DFT results

Calculations on a neutral V-on-Mo antisite in VMoN2 in P63/mmc (32-atom cell) with r²SCAN yield a D(E) averaged from about 0.4 eV below to about 0.4 eV above E_F of 0.287 states/eV per atom.
Calculations on beta-zirconium monosilicide in Cmcm with revPBE (remark: doubtful: the average over energy may be far from the value at the Fermi level itself, and can even change the other way) yield a D(E) averaged from about 0.4 eV below to about 0.4 eV above E_F of 0.324 states/eV per atom.
Calculations on monoclinic CoNbTe2 in P21/c with r²SCAN yield a D(E) averaged from about 0.4 eV below to about 0.4 eV above E_F of 0.772 states/eV per atom.
With LDA, we obtain for triclinic GaIn3S4Se2 in P1 (remark: doubtful) a D(E) averaged from about 0.4 eV below to about 0.4 eV above E_F of 0.020 states/eV per atom.